Computed values

[HISS] Si vacancy near the HfSiO4/Si(001) interface, 0.4 Å into the Si from interface 1, the upper (001) face of Si against HfSiO4, at a site bonded to 2 O + 2 Si (remark: one site in one model; one charge is only metastable; includes a wider rearrangement of the stack; not converged with the cell's size; the same calculation in HSE06 missed its lab check): (0/-1) charge transition level above the Si VBM = 1.76 eV, (0/-2) charge transition level above the Si VBM = 1.50 eV
[HISS] O vacancy with added 2 F near the interface of SiO2 on Si(001) (model 3), 0.3 Å into the Si from interface 1 (remark: one site in one model; one charge is only metastable; includes a wider rearrangement of the stack; the same calculation in HSE06 missed its lab check): (+2/0) charge transition level above the Si VBM = -0.20 eV, (+1/0) charge transition level above the Si VBM = -0.72 eV